DFT results

wurtzite GaN in P63mc, Mn on Ga's site next to P on N's site, charge 0, spin 2, about C3v symmetry, nucleus: Ga with 4 N at 1.92 to 1.96 Å, 3.25 Å from the atom with the most spin, mean of 6 alike by r²SCAN on HSE06 geometries → ⁶⁹Ga quadrupolar coupling constant CQ -7.26 MHz, Voronoi atomic spin population ρ 0.012 electrons
amorphous phase of SrTiO3, reaction Ti-O + H2 → Ti-H + H-O of one molecule with one Ti-O bond, at one 1.99 Å bond picked as typical, with the attacked Ti bonded to 5 O, and the leaving O to 2 Ti and 2 Sr at angles of 86°, 97° and 101° to the bond by r²SCAN+rVV10 (remark: barely checked against measurements; a learned potential made the glass; other bonds change too; probably about 0.2 eV too low, to judge by coupled cluster on molecules; the search is unsure in glasses with a metal; reducing the cations instead may be far more favourable) → TS energy (relative to the isolated molecule and bare glass) 1.76 eV
amorphous In-Zn oxide (In:Zn = 2:1), O atom (bonded to 3 In and 1 Zn; to 4 In and 1 Zn without the defect; 3.09 Å from the defect) at interstitial H (charge -1; as H on metal; nearest metals In at 2.0 Å, In at 2.1 Å, In at 2.8 Å, In at 3.0 Å and Zn at 3.0 Å) by LAK on r²SCAN geometries (remark: such values missed their lab check; a learned potential made the glass; usually not the lowest form at this charge; includes a lasting rearrangement of the glass) → ¹⁷O NMR quadrupolar coupling parameter C_Q 1.09 MHz
Cu_Ga near the a-Al2O3/a-InGa3Zn2O8 interface, 0.4 Å into the amorphous InGa3Zn2O8 from interface 1, at a site bonded to 4 O by TASK (remark: one site in one model; a metastable level in HSE06; the glass itself may hold the carrier; includes a wider rearrangement of the stack; not converged with the cell's size; its depth differs with its charge) → Fermi level above the amorphous InGa3Zn2O8 VBM at which charge states +3 and +2 have equal formation energy 0.26 eV, Fermi level above the amorphous InGa3Zn2O8 VBM at which charge states +2 and +1 have equal formation energy 0.82 eV
ordered Ga0.75Al0.25P in P-43m, #215, Na(i) center, an ordered alloy by HSE06 → dNN(Na–Ga) at q = +1 2.56 Å
SiH3N(CH3)2* ⟶ SiH2N(CH3)2* + H* on a 5.1 nm⁻² F-precovered, Si-terminated PtSi(011) surface (b < a < c), 1.58 nm² cell by harmonic transition-state theory on r²SCAN+rVV10//rev-vdW-DF2 (remark: the same calculation in rev-vdW-DF2 missed its lab check on clean surfaces' barriers; the surface itself rearranges; the layer rearranges into a higher form than its reference, and a lower one may exist; DFT didn't follow the whole path; may be too fast, as any rise to the separated fragments isn't counted) → log10 of the forward rate coefficient in s⁻¹ at 200 °C 7.0, log10 of the forward rate coefficient in s⁻¹ at 300 °C 7.9, log10 of the forward rate coefficient in s⁻¹ at 400 °C 8.4
0.5 ML O/W(110) in the (2×1) phase with O in threefold hollows, reaction ZnEt2 → ZnEt* + Et* (dissociative adsorption), 1.13 nm² cell by r²SCAN+rVV10 → zero-point correction to E_ads before reaction 0.01 eV, ZPE correction to the reaction energy, separated reactants → product 0.03 eV
HfZrO4 in Cmmm, interstitial Pd by HSE06 (remark: a lower state may be missing; less sure for a partly filled d or f shell; the host's gap may be too narrow; this method missed its lab check) → trap level Et − Ev (+4/+3) 1.31 eV, trap depth Ec − Et (+4/+3) 4.05 eV, trap level Et − Ev (+3/+2) 1.64 eV, trap depth Ec − Et (+3/+2) 3.72 eV, trap level Et − Ev (+2/+1) 2.59 eV, trap depth Ec − Et (+2/+1) 2.76 eV